formula & space group & system & theory & remark & largest shift of a host atom [Å] \\
\hline
ordered Hf0.75Zr0.25O2 & I-42m & neutral vacancy on the O sublattice (next to 1 Hf and 1 Zr), supercell of 24 atoms & r2SCAN meta-GGA & - & 0.174 \\
Na2TiF6 & P-31m & neutral Ti on the Na site, supercell of 27 atoms & r2SCAN meta-GGA & - & 0.290 \\
NaYO2 & C2/c & neutral H interstitial, supercell of 32 atoms & DFT (PBEsol) & - & 0.317 \\
Mo3InS3 & P6_3/m & neutral In self-interstitial, supercell of 28 atoms & r2SCAN meta-GGA & - & 0.738 \\
Ca2FeSbO6 & P2_1/c & neutral He interstitial, supercell of 40 atoms & HSE06 hybrid DFT & not the ground state & 0.267 \\
CsScUSe5 & Cmcm & neutral Sc self-interstitial, supercell of 32 atoms & DFT (PBEsol) & - & 0.288 \\
Y3Zn11 & C2/m & neutral O interstitial, supercell of 28 atoms & r2SCAN meta-GGA & - & 0.141 \\
Ga3AlAs2Sb2 & Pm & neutral Sb interstitial, 32-atom cell & r2SCAN meta-GGA & - & 1.987 \\
K2MgCoH6 & P-3 & neutral K self-interstitial, supercell of 30 atoms & r2SCAN meta-GGA & - & 1.001 \\
Sr2Pt4Si3 & C2 & neutral vacancy on the Pt sublattice (4-fold site), supercell of 36 atoms & r2SCAN meta-GGA & doubtful: the cells may differ in a second way, such as a distortion that only some of them made, so their differences needn't come from the stated change & 0.257 \\
Rh3S8 & R-3 & neutral S self-interstitial, supercell of 33 atoms & r2SCAN meta-GGA & - & 0.246 \\
AsNbO4 & P-1 & neutral Cu interstitial, supercell of 36 atoms & r2SCAN+D3(BJ) & - & 0.126 \\